First-principles data

Calculations on Sr:Hf0.5Zr0.5O2 in the antipolar Pbca phase, 6.25 cation% Sr, with compensating V_O on 3.12% of O sites (coherent with the (001) plane of the polar phase at 0% biaxial strain, in its own most stable orientation, one SQS supercell (Hf15Zr15Sr2O62)) with r2SCAN+rVV10 yield an effective coordination number of oxygen of 3.3 and a mean O bond length of 2.137 Å.
With r2SCAN+rVV10, we obtain for (Mg, Ta)-codoped t-ZrO2 (P42/nmc) with dopants on 6.25% and 12.5% of cation sites, respectively (relaxed lattice parameters and positions (zero stress), one Zr26Ta4Mg2O64 SQS, no configurational averaging) an effective coordination number of oxygen of 3.1 and a mean O bond length of 2.119 Å.
With r2SCAN+rVV10, we obtain for tetragonal (P42/nmc) HfO2 with Mg on 6.25% of the cation sites and W on 6.25% of the cation sites (stress-free, one quasi-random Hf28Mg2W2O64 cell) (remark: the tetragonal cell is distorted, and is tetragonal only on average) an effective coordination number of oxygen of 3.1 and a mean O bond length of 2.095 Å.
With r2SCAN+rVV10, we obtain for cation-anion co-doped m-Hf0.5Zr0.5O2 (P21/c), La on 6.25% of cation sites, Cl on 3.12% of anion sites (relaxed lattice parameters and positions (zero stress), one Hf15Zr15La2O62Cl2 SQS, no configurational averaging) an effective coordination number of oxygen of 3.4, a mean O bond length of 2.146 Å, an effective coordination number of chlorine of 3.6 and a mean Cl bond length of 2.635 Å.
Calculations on ZnO in the flat-layer P6_3/mmc-type hexagonal structure (planarity imposed), with Li on 25% and In on 25% of cation sites (relaxed lattice parameters and positions (zero stress), one Zn24Li12In12O48 SQS, no configurational averaging) with r2SCAN+rVV10 yield an effective coordination number of oxygen of 4.3 and a mean O bond length of 2.050 Å.
Calculations on monoclinic (P21/c) HfO2 with Al on 12.5% of the cation sites and Mo on 6.25% of the cation sites (stress-free, one quasi-random Hf26Al4Mo2O64 cell) with r2SCAN+rVV10 yield an effective coordination number of oxygen of 3.1 and a mean O bond length of 2.066 Å.
With r2SCAN+rVV10, we obtain for Pca21-phase Hf0.5Zr0.5O2 with strontium on 3.12% of its cation sites, 1.56% of its O sites vacant to compensate and a further 3.12% vacant without compensation (relaxed lattice parameters and positions (zero stress), one Zr16Hf15SrO61 SQS, no configurational averaging) an effective coordination number of oxygen of 3.4 and a mean O bond length of 2.136 Å.
With r2SCAN+rVV10, we obtain for Zn,Mo co-doped antipolar orthorhombic Pbca ZrO2 with 6.25% Zn and 6.25% Mo on the cation sites (relaxed lattice parameters and positions (zero stress), one Zr28Zn2Mo2O64 SQS, no configurational averaging) an effective coordination number of oxygen of 3.3 and a mean O bond length of 2.122 Å.
With r2SCAN+rVV10, we obtain for (Mg, Nb)-codoped t-ZrO2 (P42/nmc) with dopants on 6.25% and 12.5% of cation sites, respectively (relaxed lattice parameters and positions (zero stress), one Zr26Nb4Mg2O64 SQS, no configurational averaging) an effective coordination number of oxygen of 3.1 and a mean O bond length of 2.117 Å.
Calculations on rocksalt-structured ZnO with 16.7% of its cation sites taken by Na and 16.7% by In (relaxed lattice parameters and positions (zero stress), one Zn32Na8In8O48 SQS, no configurational averaging) with r2SCAN+rVV10 yield an effective coordination number of oxygen of 5.7 and a mean O bond length of 2.163 Å.
Calculations on Zn,W co-doped antipolar orthorhombic Pbca ZrO2 with 6.25% Zn and 6.25% W on the cation sites (relaxed lattice parameters and positions (zero stress), one Zr28Zn2W2O64 SQS, no configurational averaging) with r2SCAN+rVV10 yield an effective coordination number of oxygen of 3.3 and a mean O bond length of 2.124 Å.
Calculations on Y,Mo co-doped antipolar orthorhombic Pbca ZrO2 with 6.25% Y and 3.12% Mo on the cation sites (relaxed lattice parameters and positions (zero stress), one Zr29Y2MoO64 SQS, no configurational averaging) with r2SCAN+rVV10 yield an effective coordination number of oxygen of 3.4 and a mean O bond length of 2.141 Å.